Q: What does DFT-r2SCAN give for H4K2Pt [P4/mmm, #123]?
A: The magnetic moment is 0.00 Bohr magnetons per atom.

Task: estimate the strained cells' stresses (r2SCAN+rVV10) result for Te2Zn [Pa-3, #205] (temperature: 600, bands: hse06, carriers: electrons, doping: 19).
Answer: longitudinal elastic constant supplied to AMSET 81 GPa